First-principles data

compound	space group	functional	magnetic moment [μB per atom]
LiBaAlF<sub>6</sub>	P2<sub>1</sub>/c	r2SCAN	0.00